First-principles data

Task: estimate the transition-state theory on RPBE with PBEsol's prefactor result for a single Rh adatom at a B step (with a triangular microfacet), with Zn in every second site of its edge, of Rh(111) (remark: the same calculation in r2SCAN+rVV10 missed its lab check on barriers; the adatom is metastable, as it's lower once it enters or rearranges the surface; the added element's arrangement is assumed).
Answer: hopping rate per path along the step edge, at its foot, at 25 °C 1400 s⁻¹, hopping rate per path along the step edge, at its foot, at 100 °C 94000 s⁻¹, hopping rate per path along the step edge, at its foot, at 250 °C 1.1e+07 s⁻¹ and hopping rate per path along the step edge, at its foot, at 400 °C 1.6e+08 s⁻¹

Task: estimate the scalar-relativistic CCSD(T) result for the zinc–zirconium neutral-atom pair in isolation (lowest electronic state found, relative to the separate atoms) (remark: not checked against measurements).
Answer: interaction energy at a separation of 0.4 Å 3627.8 eV, interaction energy at a separation of 0.45 Å 2581.2 eV, interaction energy at a separation of 0.5 Å 1892.6 eV, interaction energy at a separation of 0.6 Å 1047.4 eV, interaction energy at a separation of 0.7 Å 571.2 eV and interaction energy at a separation of 0.8 Å 330.9 eV